TiFeSb [P63mc] by DFT (PBEsol) -> cell volume per atom 16.1 Å³ per atom